the gas-phase reaction Sb(NEtMe)3 → SbH(NEtMe)2 + MeN=CHMe / r2SCAN-D4//PBE0-D3(BJ) (remark: not checked against measurements) / activation enthalpy at 298 K (one step): 217.2 kJ/mol
the gas-phase reaction MoOCl4 + HOSiH2OSiH2OH → MoO(OSiH2OSiH2OH)Cl3 + HCl, path: proton relay through the neighboring OH; second reactant: a molecular model of a pair of neighbouring silanols; surface modeled: silica / PW6B95-D3(BJ)//ωB97X-D3(BJ) (remark: not checked against measurements; the direct proton transfer may be lower) / activation enthalpy at 298 K (from separated reactants, singlet path): 2.0 kJ/mol
gas-phase reaction Zn(C2H5)(acac) → Zn(C2H5)(CH3) + CH3C(O)CHCO, acac: acetylacetonate / RPBE//PBE0-D3(BJ) (remark: the same calculation in ωB97M-V missed its lab check on main-group barriers; a bond opens before this saddle, over an unknown barrier) / activation enthalpy at 298 K (one step): 208.9 kJ/mol
the gas-phase abstraction Cu(iPr-amd) + OH → Cu(CH3CH(CH3)NC(CH2)NCH(CH3)CH3) + H2O, iPr-amd: N,N'-diisopropylacetamidinate / PW6B95-D3(BJ)//ωB97X-D3(BJ) (remark: the same calculation in ωB97M-V missed its lab check on activation energies) / activation enthalpy at 298 K (from separated reactants, doublet path): -64.2 kJ/mol
gas-phase reaction Ti(CH3CH(CH3)O)4 → Ti(CH3CH(CH2)O)(CH3CH(CH3)O)2 + CH3CH(CH3)OH / RPBE//PBE0-D3(BJ) (remark: the same calculation in ωB97M-V missed its lab check on main-group barriers) / activation enthalpy at 298 K (one step): 197.2 kJ/mol
gas-phase reaction SiCl3N(CH3)2 → CH3NCH2 + SiHCl3 / ωB97M-V//PBE0-D3(BJ) (remark: this method missed its lab check on main-group barriers) / activation enthalpy at 298 K (one step): 318.7 kJ/mol
gas-phase reaction MoOCl4 + NH3 → MoOCl3(NH2) + HCl / r2SCAN-D4//ωB97M-V (remark: not checked against measurements; the barrier from the reactants' complex may be much higher) / activation enthalpy at 298 K (one step, from separated reactants): 52.7 kJ/mol
gas-phase reaction IrCp(chd) + NH3 → Ir(NH2)(chd) + CpH, chd: 1,3-cyclohexadiene / r2SCAN-D4//PBE0-D3(BJ) (remark: not checked against measurements; the saddle lies below the separated products; the barrier from the reactants' complex may be much higher) / activation enthalpy at 298 K (one step, from separated reactants): 127.1 kJ/mol